Computed values

tetragonal ordered Ge0.25Si0.75 in P-4m2, #115, cerium substitutional on germanium, atomically ordered alloy; HSE06 hybrid DFT (remark: less sure for a partly filled d or f shell; a charge may not be stable; this method missed its lab check); (1+/0) CTL above the VBM 0.39 eV; (1+/0) CTL below the CBM 0.53 eV; (0/1-) CTL above the VBM 0.49 eV; (0/1-) CTL below the CBM 0.42 eV
m-HfO2, barium–niobium complex (BaHf–NbHf), in its lowest form at each charge; DD-r²SCAN (remark: the pair may not be bound; not checked against measurements); (2-/3-) CTL above the VBM 5.48 eV; pressure coefficient of ε(-2/-3) − E_V 26 meV/GPa; pressure coefficient of the (-2/-3) transition level relative to the conduction band, as depth below the CBM -19 meV/GPa